First-principles data

UNi4In [F-43m], +0.5% uniaxial strain along [110] / SevenNet-0 (machine-learned potential) / mean atomic volume: 14.3 Å3/atom
Rb2InBr4Cl [I4mm] / DFT (r2SCAN) / mean atomic volume: 37.7 Å3/atom
Cu₇Co₂ [P3̄1m, #162] / MACE-MPA-0 (machine-learned potential) / mean atomic volume: 11.7 Å3/atom
MoTa₂Si₂C₅ [P3m1, #156], 43% unlike-species pairs, P3m1 ordering / DFT-PBEsol / mean atomic volume: 12.2 Å3/atom